Simulation summary

Crystal & Symmetry & Case & Method & Surface energy [J/m²] \\
\hline
Rb2ThTi2O7 & I4/mmm & (001) surface & r2SCAN & 0.15 \\